Simulation summary

When a Ti atom (bonded to 4 Cl, and to O of the surface) of intact adsorbed TiCl4 on hydroxylated MgO(111), with 13.1 bridging OH per nm² (coverage 1.09 per nm²) is calculated with r²SCAN+rVV10 (remark: a bond of the surface opens), the shortest bond length Ti-Cl is 2.31 Å, the longest bond length Ti-Cl is 2.43 Å, the bond length Ti-O (to the surface) is 1.75 Å and the height above the adsorbate-free surface's top heavy atom is 2.1 Å.

When a Ti atom (bonded to 4 Cl, and to 2 N of the surface) of intact adsorbed TiCl4 on clean AlN(10-10) surface (surface coverage 1.08 nm⁻²) is calculated with r²SCAN+rVV10 (remark: partly dissociated, with a bond stretched by over 18%), the shortest bond length Ti-Cl is 2.57 Å, the longest bond length Ti-Cl is 2.62 Å, the bond length Ti-N (to the surface) is 1.94 Å and the height above the adsorbate-free surface's top heavy atom is 1.4 Å.

We ran r²SCAN+rVV10 on a Ti atom (in Cl3Ti; bonded to 3 Cl, and to 2 O of the surface) of the adsorbed product of the step TiCl4 → TiCl3* + Cl* on Mo(110), with half a layer of O in threefold hollows (2×1) (coverage 0.89 per nm²) (remark: the product may have lower forms) and found that its shortest bond length Ti-Cl is 2.21 Å, its longest bond length Ti-Cl is 2.51 Å, its shortest bond length Ti-O (to the surface) is 1.87 Å, its longest bond length Ti-O (to the surface) is 1.91 Å and its height above the adsorbate-free surface's top heavy atom is 1.2 Å.